MoO6TeZn in P2_12_12, aluminum incorporated on the zinc sublattice (Al_{Zn}) | r²SCAN+rVV10 with HSE06 band edges (remark: further charges may be stable) | trap level Et − Ev (0/+): 3.20 eV | trap depth Ec − Et (0/+): 0.93 eV
BCuHg2S4 in I-4, copper on the mercury site (Cu_{Hg}), site 2b at 0 0 0.5 | DD-RSH-CAM (remark: further charges may be stable) | trap level Et − Ev (-/0): 0.91 eV | trap depth Ec − Et (-/0): 0.59 eV
CaAl2SiO6 in Cc, Ti on Al's site, site 4a at 0.3 0.4 0.97 | DD-RSH-CAM | trap level Et − Ev (0/+): 5.69 eV | trap depth Ec − Et (0/+): 3.02 eV
IrO6Y3 in R-3, oxygen self-interstitial (O_{i}) | r²SCAN with HSE06 band edges (remark: further charges may be stable) | trap level Et − Ev (-/0): 1.10 eV | trap depth Ec − Et (-/0): 2.75 eV | trap level Et − Ev (2-/-): 1.29 eV | trap depth Ec − Et (2-/-): 2.56 eV
Hf3O8Sr2 in C2/m, hydrogen in an interstitial position (H_{i}) | r²SCAN with HSE06 band edges | trap level Et − Ev (-/+): 4.21 eV | trap depth Ec − Et (-/+): 1.74 eV
alpha-quartz silicon dioxide in P3_221, copper in an interstitial position (Cu_{i}) | HSE06 | trap level Et − Ev (+/2+): 1.38 eV | trap depth Ec − Et (+/2+): 6.41 eV
HgCd2Te2Se in Cmc21, N on Te's site | HSE06 | trap level Et − Ev (-/0): 0.03 eV | trap depth Ec − Et (-/0): 0.98 eV
rhombohedral boron carbide, vacant carbon site (Va_{C}), site 3a at 0 0 0 | r²SCAN with HSE06 band edges | trap level Et − Ev (-/0): 1.59 eV | trap depth Ec − Et (-/0): 0.94 eV
ordered AlSb0.125As0.875 in F-43m, oxygen incorporated on the arsenic sublattice (O_{As}), site 24g at 0.5 0.25 0.25 | HSE06 (remark: further charges may be stable) | trap level Et − Ev (-/+): 0.98 eV | trap depth Ec − Et (-/+): 0.72 eV
ordered Mg0.5Cd0.5Te in Pmc2_1, cobalt incorporated on the magnesium sublattice (Co_{Mg}) | HSE06 | trap level Et − Ev (-/0): 2.06 eV | trap depth Ec − Et (-/0): 0.36 eV
stannite Cu2ZnGeS4 in I-42m, S vacancy | DD-RSH-CAM | trap level Et − Ev (2-/0): 2.07 eV | trap depth Ec − Et (2-/0): 0.07 eV
InGaZnO4 (IGZO) in P2/m, vacancy-vacancy pair (Va_{O}–Va_{O}), an ordered alloy | r²SCAN (remark: v_O–v_O(+4) may not be converged) | trap level Et − Ev (2+/4+): 0.82 eV
MoSeS in P-6m2, F on S's site | HSE06 | trap level Et − Ev (0/+): 0.17 eV | trap depth Ec − Et (0/+): 0.81 eV
In3S6Y in P2_1/m, hydrogen in an interstitial position (H_{i}) | DD-RSH-CAM | trap level Et − Ev (0/+): 2.16 eV | trap depth Ec − Et (0/+): 0.00 eV
Ca2ThSi8O20 in I422, Th on Ca's site | HSE06 (remark: further charges may be stable) | trap level Et − Ev (+/2+): 5.52 eV | trap depth Ec − Et (+/2+): 1.27 eV | trap level Et − Ev (0/+): 6.73 eV | trap depth Ec − Et (0/+): 0.06 eV
AuClO3Se in P-1, gold self-interstitial (Au_{i}) | HSE06 (remark: further charges may be stable) | trap level Et − Ev (+/2+): 0.05 eV | trap depth Ec − Et (+/2+): 2.71 eV | trap level Et − Ev (0/+): 2.13 eV | trap depth Ec − Et (0/+): 0.63 eV
AgBi2ClSe3 in P2_1/m, bismuth on the silver site (Bi_{Ag}) | HSE06 (remark: further charges may be stable) | trap level Et − Ev (+/2+): 1.10 eV | trap depth Ec − Et (+/2+): 0.00 eV | trap level Et − Ev (0/+): 1.10 eV | trap depth Ec − Et (0/+): 0.00 eV
AlGaInSb3 in Imm2, carbon incorporated on the antimony sublattice (C_{Sb}), site 2b at 0 0.5 0.59 | r²SCAN+rVV10 with HSE06 band edges | trap level Et − Ev (-/0): 0.02 eV | trap depth Ec − Et (-/0): 0.93 eV
BiInS3 in P2_1/m, erbium incorporated on the bismuth sublattice (Er_{Bi}) | r²SCAN+rVV10 with HSE06 band edges (remark: further charges may be stable; 4f levels left out) | trap level Et − Ev (0/2+): 0.14 eV | trap depth Ec − Et (0/2+): 1.83 eV
MgGeTeO6 in P-31c, Ge vacancy | r²SCAN with HSE06 band edges | trap level Et − Ev (4-/3-): 4.03 eV | trap depth Ec − Et (4-/3-): 0.70 eV
hexagonal antiperovskite Ba3SbN in P63/mmc, C on N's site | HSE06 | trap level Et − Ev (2+/3+): 0.69 eV | trap depth Ec − Et (2+/3+): 0.74 eV
B2MoO9Pr2 in P-1, beryllium incorporated on the boron sublattice (Be_{B}), site 2i at 0.24 0.75 0.84 | HSE06 (remark: 4f levels left out) | trap level Et − Ev (-/+): 1.41 eV | trap depth Ec − Et (-/+): 3.33 eV
Al2Se3 (aluminium selenide) in Cc, fluorine incorporated on the selenium sublattice (F_{Se}), site 4a at 0.2 0.09 0.63 | r²SCAN with HSE06 band edges | trap level Et − Ev (0/+): 1.81 eV | trap depth Ec − Et (0/+): 1.08 eV | trap level Et − Ev (-/0): 1.93 eV | trap depth Ec − Et (-/0): 0.96 eV
Na8GeAs4 in Fd-3m, Al on Ge's site | r²SCAN with HSE06 band edges (remark: further charges may be stable) | trap level Et − Ev (-/0): 0.66 eV | trap depth Ec − Et (-/0): 0.05 eV